According to LDA + Landauer transport, the fcc Cu(111) / 1 atomic plane of hcp Ru(0001) / fcc Cu(111) junction (bottom/middle/top, surface cell ratio 13:12:13, ε_max = 1.8%, in-plane rotation of close-packed rows between adjacent crystals 16° (lower interface), 16° (upper interface), leads co-oriented) (remark: the same calculation in r2SCAN missed its lab check on sharp joins of pure metals; an idealized interface; a layer is distorted or partly rebuilt; its magnetic state is unsure; a lower structure may exist) has a specific resistance of one spin channel alone (spin up) of 0.890 fΩ m² and a specific resistance of one spin channel alone (spin down) of 0.890 fΩ m².
At the r2SCAN+rVV10 level, a surface Ru atom (bonded to 9 Ru, and to N of the adsorbate; level with the adsorbate-free surface's top heavy atom) beside intact adsorbed aniline on adsorbate-free Ru(0001) (coverage 0.99 × 10¹⁴ cm⁻²) shows a shortest bond length Ru-Ru of 2.58 Å, a longest bond length Ru-Ru of 2.74 Å and a bond length Ru-N (to the adsorbate) of 2.21 Å.
At the LDA on r2SCAN+rVV10 geometries level, a free-standing (001) film of 2 cation layers cut from antipolar orthorhombic (Pbca) ZrO2 (indexed on a 10.1 × 5.3 × 5.1 Å cell, bare) (remark: not checked against measurements; the film left that phase as it relaxed, and what it became depends on the search) shows an excess energy per surface area (mean of both faces, relative to the crystal) of 1.571 J/m², an energy relative to the bulk monoclinic (P21/c) phase of 1325.0 meV per cation and a magnitude of the difference between its faces' vacuum levels of 0.00 eV.
At the rev-vdW-DF2 on r2SCAN+rVV10 geometries level, one He atom on suspended graphene with a hexagonal hexavacancy whose 6 edge carbons are substituted with O (remark: r2SCAN+rVV10 missed its lab check on the few such cases measured; partly strain, at r2SCAN+rVV10's lattice constant) shows an energy relative to the free gas (at the transition state for passing through) of 0.008 eV and a barrier to pass through the sheet from its physisorption well of 0.034 eV.
According to rev-vdW-DF2, Al(CH3CH(CH2)CH3)Cl* → Al(CH3CH(CH2)CH3)* + Cl* on Al-terminated Al3Ti(110) (remark: this method puts whole depositions too far uphill) has a reaction energy (each species adsorbed separately) of 0.26 eV.
According to HSE06-D3(BJ)//r2SCAN+rVV10 with a ωB97M-V cluster correction, the reaction NH3(g) → NH2* + H* (dissociative adsorption) at two bonded surface atoms (bare Si and bare Si) on otherwise H-covered Si(110) (1.25 nm² cell) (remark: r2SCAN+rVV10 missed its lab check on barriers) has an activation barrier (from the adsorbed state) of 1.28 eV, a transition-state energy (relative to the separated reactants) of -0.32 eV and a reverse barrier of 2.19 eV.
According to r2SCAN+rVV10, Hf0.5Zr0.5O2, tetragonal, S.G. P42/nmc, cation sites 12.5% Y and 12.5% Nb (fully relaxed, single Hf12Zr12Y4Nb4O64 SQS) has an effective coordination number of Y of 7.8, a mean bond length of Y of 2.312 Å, an effective coordination number of Hf of 6.8, a mean bond length of Hf of 2.145 Å, an effective coordination number of Zr of 6.7 and a mean bond length of Zr of 2.150 Å.
According to CCSD(T)//PBE0-D3(BJ), the gas-phase reaction HfF4(C2H4) → HfF4 + C2H4 (remark: not checked against measurements) has a bond dissociation enthalpy at 298 K of 29.8 kJ/mol.
According to HSE06 ΔSCF on r2SCAN geometries, an In atom (with a share of the trapped electrons; neighbours O at 2.16, 2.18, 2.43 and 2.59 Å; nearest metal Ga at 2.75 Å; 1.73 Å from the defect) at an O vacancy holding one H (charge -1; as H on metal; the missing O was bonded to 1 In, 1 Ga and 1 Zn; nearest metals Ga at 1.4 Å, In at 1.7 Å, Zn at 2.2 Å, Zn at 3.3 Å and In at 3.5 Å) in non-crystalline InGaZnO4 (remark: not checked against measurements; a learned potential made the glass; metals trap two of the electrons, and in HSE06 such forms are almost never as stable as charge +1; without the cell's charged background, about 0.2 eV higher per unit of positive charge) has a core-level In 3d binding-energy shift (relative to its element's mean in the defect-free film) of -0.14 eV.
At the PBEsol level, interstitial Mn in Si2N2O (Cmc21) (in the lowest form on its migration path) (remark: not checked against measurements) shows a relaxation volume (charge +2, Fermi level at the valence band top) of -12.4 Å³ and a relaxation volume (charge +2, Fermi level at the conduction band bottom) of 8.3 Å³.
According to r2SCAN+rVV10, the reaction Ru(dmbd)(CO)3 → Ru(dmbd)(CO)2* + CO* (dissociative adsorption; dmbd = 2,3-dimethylbutadiene) on adsorbate-free TiN(100) (1.16 nm² supercell) has a zero-point correction to the activation barrier (from the adsorbed state) of -0.04 eV, a zero-point correction to the transition-state energy (relative to the separated reactants) of -0.05 eV and a zero-point correction to the adsorption energy before reaction of 0.00 eV.
According to LDA, Gd,Sc-codoped polar orthorhombic (Pca2_1) HfO2 with Gd on 6.25% and Sc on 6.25% of the cation sites and compensating vacancies on 3.12% of the O sites (cell and ions relaxed to zero stress, single Hf28Gd2Sc2O62 SQS cell, single-domain state, 1 along the long axis, 3 along P measured from the fluorite phase) (remark: not checked against measurements) has an elastic constant C11 of 390 GPa, an elastic constant C22 of 386 GPa, an elastic constant C33 of 391 GPa, an elastic constant C23 of 137 GPa, an elastic constant C13 of 136 GPa and an elastic constant C12 of 162 GPa.